crystal	symmetry	system	method	remark	defect formation enthalpy ΔH<sub>f</sub> [eV]
monoclinic As<sub>3</sub>B<sub>12</sub>BiP<sub>6</sub>Sb<sub>2</sub>	Pm	neutral B vacancy (V<sub>B</sub>) (site 4 of 9), 24-atom host supercell, chemical potentials taken from the elemental phases	GGA-PBEsol	-	1.18
β-Ge3N4	P63/m	neutral H interstitial, 28-atom cell, Ge-rich	PBE+D3	doubtful: it includes the strain energy of another functional's geometry	1.64
monoclinic As<sub>2</sub>GaIn<sub>4</sub>P<sub>3</sub>	Cm	neutral antisite Ga on the In sublattice (Ga<sub>In</sub>) (site 1 of 4), 30-atom host supercell, chemical potentials taken from the elemental phases	GGA-PBEsol	-	-0.24
monoclinic Al<sub>2</sub>BiSb	Pm	neutral antisite Sb on the Al sublattice (Sb<sub>Al</sub>) (site 6 of 6), 24-atom host supercell, chemical potentials taken from the elemental phases	GGA-PBE	doubtful	1.28
Ca6HfO8	Fm-3m	neutral Ca vacancy, 30-atom cell, from the pure elements	GGA-PBEsol	-	8.82
monoclinic In<sub>2</sub>Li<sub>2</sub>S<sub>3</sub>Se	C2	neutral Se vacancy (V<sub>Se</sub>), 48-atom host supercell, chemical potentials taken from the elemental phases	PET-MAD-S 1.6 (machine-learned potential)	-	2.38
rhombohedral PtTe	R-3m	neutral Pt self-interstitial (Pt<sub>i</sub>), supercell of 28 atoms, under tellurium-rich conditions	GGA-PBE	-	1.10
CuAl2-type chromium diantimonide	-	neutral Sb vacancy (V<sub>Sb</sub>), supercell of 24 atoms, under chromium-rich conditions	GGA-PBEsol	-	1.52
trigonal ordered Cd<sub>0.5</sub>Hg<sub>0.5</sub>Se	P3m1	neutral Se vacancy (V<sub>Se</sub>) (next to 3 Cd and 1 Hg), 36-atom host supercell, chemical potentials taken from the elemental phases	PBE+D4	doubtful: it includes the strain energy of another functional's geometry	1.93
tetragonal GeO<sub>8</sub>Zr<sub>3</sub>	I-42m	neutral Zr vacancy (V<sub>Zr</sub>) (4-fold site), 24-atom host supercell, chemical potentials taken from the elemental phases	GGA-PBE	doubtful: it includes the strain energy of another functional's geometry	16.02
monoclinic GST225	Cm	neutral Ge vacancy (V<sub>Ge</sub>) (site 1 of 2), 36-atom host supercell, chemical potentials taken from the elemental phases	DFT-LDA	doubtful: it includes the strain energy of another functional's geometry	0.80
rhombohedral Al<sub>2</sub>CTe	R3m	neutral H interstitial (H<sub>i</sub>), 28-atom host supercell, chemical potentials taken from the elemental phases	PET-OMat-S (machine-learned potential)	-	-0.26
cubic Fe<sub>5</sub>Mn<sub>3</sub>	Im-3m	neutral Fe vacancy (V<sub>Fe</sub>) (next to 2 Fe and 6 Mn), supercell of 32 atoms, under iron-rich conditions	GGA-PBEsol	-	2.30
HfZr2GeO8	Pm	neutral Li interstitial, 24-atom cell, from the pure elements	MACE-MPA-0 (machine-learned potential)	-	-2.19
monoclinic Pb<sub>2</sub>S<sub>3</sub>Se<sub>3</sub>Sn<sub>4</sub>	Pm	neutral antisite Se on the Pb sublattice (Se<sub>Pb</sub>) (next to 5 S and 1 Se), 24-atom host supercell, chemical potentials taken from the elemental phases	PET-OMat-S (machine-learned potential)	-	2.05
HfPtSi	F-43m	neutral Pt vacancy, 24-atom cell, from the pure elements	GGA-PBEsol	doubtful: it includes the strain energy of another functional's geometry	3.41
cubic ordered Zr<sub>0.75</sub>Ti<sub>0.25</sub>N	Pm-3m	neutral antisite Ti on the Zr sublattice (Ti<sub>Zr</sub>), 32-atom host supercell, chemical potentials taken from the elemental phases	PET-OMat-S (machine-learned potential)	-	0.29
monoclinic ordered MgSe<sub>0.4</sub>Te<sub>0.6</sub>	C2/m	neutral Mg vacancy (V<sub>Mg</sub>) (site 3 of 3), 40-atom host supercell, chemical potentials taken from the elemental phases	r²SCAN	-	3.55
trigonal CClGa	P-3m1	neutral Ga self-interstitial (Ga<sub>i</sub>), 24-atom host supercell, chemical potentials taken from the elemental phases	rev-vdW-DF2	-	0.70
Re3MoO12	P4/mmm	neutral O vacancy (site 4 of 4), 32-atom cell, from the pure elements	AM05	doubtful: it includes the strain energy of another functional's geometry	3.77
orthorhombic ordered W<sub>0.125</sub>Mo<sub>0.875</sub>N	Pmm2	neutral Mo vacancy (V<sub>Mo</sub>) (site 1 of 5), 32-atom host supercell, chemical potentials taken from the elemental phases	PET-OMat-S (machine-learned potential)	-	0.62
orthorhombic O<sub>6</sub>Si<sub>2</sub>Ti	C222	neutral Si vacancy (V<sub>Si</sub>), 36-atom host supercell, chemical potentials taken from the elemental phases	GGA-PBE	doubtful: it includes the strain energy of another functional's geometry	12.75
tetragonal ordered Ge<sub>2.5</sub>Si<sub>0.5</sub>N<sub>4</sub>	I-4	neutral Si self-interstitial (Si<sub>i</sub>), 28-atom host supercell, chemical potentials taken from the elemental phases	GGA-PBE	doubtful	5.05
tetragonal diplatinum silicide	-	neutral Pt vacancy (V<sub>Pt</sub>), supercell of 24 atoms, under silicon-rich conditions	GGA-PBEsol	-	0.83